DFT results

r²SCAN predicts that FeCoP [F-43m] has a volume of 12.6 Å³ per atom.

r2SCAN+D4 gives GaGeH3CO3 [R-3] a volume of 11.8 Å³ per atom.

HSE gives cubic Sr3PI3 [I4_132] a volume of 39.4 Å³ per atom.

r²SCAN predicts that monoclinic Zn3Re4Si5O6N10 [Cm] (non-spin-polarized) has a volume of 9.8 Å³ per atom.

r2SCAN+rVV10 predicts that tetragonal ZnAl2GeSb4 [P-42m] has a volume of 28.7 Å³ per atom.

r2SCAN0 predicts that BaCa23Zr4O32 [Cmmm] has a volume of 14.6 Å³ per atom.

r²SCAN predicts that tetragonal MgMo5Zn4Ga10 [I4/m] has a volume of 14.8 Å³ per atom.

r2SCANh predicts that iron microcline (KFeSi3O8) has a volume of 14.5 Å³ per atom.